First-principles data

Crystal  Case  Functional  Remark  Electric quadrupole coupling constant C_Q of the O-17 nucleus [MHz]
amorphous-phase InGaZnO4  O atom (bonded to 3 In and 1 Ga; to 2 In and 1 Ga without the defect; 3.66 Å from the defect) at interstitial H (charge -1; as a hydroxyl; nearest metals In at 2.4 Å, Zn at 2.5 Å, Ga at 2.6 Å, Zn at 2.9 Å and In at 3.0 Å)  LAK on r²SCAN geometries  such values missed their lab check; a learned potential made the glass; the structure isn't a minimum in HSE06; it may ionize in a larger cell; metals trap two of the electrons, and in HSE06 such forms are almost never as stable as charge +1  2.05